TiTaGe [#129]; r²SCAN+SOC; near-Fermi-level density of states (DOS, window half-width ≈ 0.4 eV) 0.582 states/eV per atom
V2Cr3 [#139]; LDA; near-Fermi-level density of states (DOS, window half-width ≈ 0.4 eV) 0.771 states/eV per atom
Y3Ru2Ag [#123]; r²SCAN; near-Fermi-level density of states (DOS, window half-width ≈ 0.4 eV) 0.483 states/eV per atom; maximum zone-centre vibrational frequency of the computational cell 212.1 cm^-1
ordered Pd5Mg0.5Zn0.5 [#12]; r²SCAN; near-Fermi-level density of states (DOS, window half-width ≈ 0.4 eV) 1.056 states/eV per atom
ordered Hf0.25Zr0.75AuAl [#44]; r²SCAN+D3(BJ); near-Fermi-level density of states (DOS, window half-width ≈ 0.4 eV) 0.331 states/eV per atom
LiZn2GaAl [#22]; HSE; near-Fermi-level density of states (DOS, window half-width ≈ 0.4 eV) 0.304 states/eV per atom; maximum zone-centre vibrational frequency of the computational cell 303.5 cm^-1
Y2ZnAl [Immm]; GGA-PBEsol; near-Fermi-level density of states (DOS, window half-width ≈ 0.4 eV) 0.651 states/eV per atom
Ta2TiAlN2 [P4/nmm]; HSE03; near-Fermi-level density of states (DOS, window half-width ≈ 0.4 eV) 0.425 states/eV per atom
AuAg4Sn [#6]; HSE; near-Fermi-level density of states (DOS, window half-width ≈ 0.4 eV) 0.224 states/eV per atom
Mg4ZnCd3Al4 [P-43m]; MS-PBEl; near-Fermi-level density of states (DOS, window half-width ≈ 0.4 eV) 0.358 states/eV per atom
Sc2HfIn [#123]; r²SCAN; near-Fermi-level density of states (DOS, window half-width ≈ 0.4 eV) 0.917 states/eV per atom; maximum zone-centre vibrational frequency of the computational cell 239.1 cm^-1
A15 Nb3Si [#223]; AM05; near-Fermi-level density of states (DOS, window half-width ≈ 0.4 eV) 1.074 states/eV per atom
Mg3Y6Cu2Ni [#65]; HSE; near-Fermi-level density of states (DOS, window half-width ≈ 0.4 eV) 0.561 states/eV per atom
LaYCu2In6 [#38]; LDA; near-Fermi-level density of states (DOS, window half-width ≈ 0.4 eV) 0.309 states/eV per atom
ordered In0.5AlGa0.5PBi [#38]; HSE; near-Fermi-level density of states (DOS, window half-width ≈ 0.4 eV) 0.045 states/eV per atom; modulus of rigidity (Hill average) 31.98 GPa; VRH Young's modulus 81.06 GPa; maximum zone-centre vibrational frequency of the computational cell 375.0 cm^-1; ΔH_mix relative to InGa3P2Bi2 (Amm2) and InAl3P2Bi2 (Amm2) 1.195 meV/atom; Poisson's ratio νH in the Hill approximation 0.267
Sc2ZrPdPt2 [#15]; AM05; near-Fermi-level density of states (DOS, window half-width ≈ 0.4 eV) 0.543 states/eV per atom
FeCoSn4 [#97]; r²SCAN; near-Fermi-level density of states (DOS, window half-width ≈ 0.4 eV) 0.530 states/eV per atom; spin polarization near the Fermi level -22.79 %; maximum zone-centre vibrational frequency of the computational cell 198.6 cm^-1; maximum atom-resolved spin moment 2.479 μ_B; ΔH_mix relative to FeSn2 (I4/mcm) and CoSn2 (I4/mcm) 9.605 meV/atom
NbMoVCrC2 [#99]; r²SCAN; near-Fermi-level density of states (DOS, window half-width ≈ 0.4 eV) 0.571 states/eV per atom; maximum zone-centre vibrational frequency of the computational cell 699.0 cm^-1; ΔH_mix relative to NbMoCr2C2 (P4mm) and NbMoV2C2 (P4mm) -28.25 meV/atom
NiMn [#59]; r²SCAN; near-Fermi-level density of states (DOS, window half-width ≈ 0.4 eV) 1.391 states/eV per atom; maximum zone-centre vibrational frequency of the computational cell 319.4 cm^-1
HfTiSnPtSe8 [#10]; sX-LDA; near-Fermi-level density of states (DOS, window half-width ≈ 0.4 eV) 0.179 states/eV per atom
PtTe5 [#10]; GGA-PBEsol; near-Fermi-level density of states (DOS, window half-width ≈ 0.4 eV) 0.362 states/eV per atom
Ni2AuCu [#12]; rev-vdW-DF2 (remark: doubtful); near-Fermi-level density of states (DOS, window half-width ≈ 0.4 eV) 1.201 states/eV per atom
Ca3NbO4 [P2/c]; TM; near-Fermi-level density of states (DOS, window half-width ≈ 0.4 eV) 0.177 states/eV per atom
NbVSe5 [#5]; LDA; near-Fermi-level density of states (DOS, window half-width ≈ 0.4 eV) 0.605 states/eV per atom